First-principles data

DFT-PBEsol predicts that gudmundite (FeSbS) has a formation energy of -0.51 eV/atom.

DFT (LDA) predicts that Sc$_{4}$ZrRu$_{5}$ [P4/mmm, No. 123] (remark: doubtful: it includes the strain energy of another functional's geometry) has a formation energy of -0.54 eV/atom.

r2SCAN+D3(BJ) predicts that a two-dimensional structure of In$_{2}$TeSe [P6$_{3}$mc, No. 186] (1 layer) has a formation energy of -0.48 eV/atom.

DFT-r2SCAN predicts that Al$_{3}$InSbTe$_{3}$ [Immm, No. 71] has a formation energy of -0.20 eV/atom.

DFT-HSE06 predicts that Mo5Ag [P2/m] (remark: doubtful: it includes the strain energy of another functional's geometry) has a formation energy of 0.29 eV/atom.

DFT-PBEsol predicts that Ce$_{4}$TeSe$_{3}$Cl$_{4}$ [I4mm, No. 107] has a formation energy of -1.89 eV/atom.

DFT-r2SCAN gives Zr5Te4 [I4/m] a formation energy of -0.97 eV/atom.

DFT (LDA) predicts that SC16 gallium monoarsenide (remark: doubtful: it includes the strain energy of another functional's geometry) has a formation energy of -0.19 eV/atom. In experiments on GaAs (F-43m), the formation enthalpy is -0.384 eV/atom (298 K).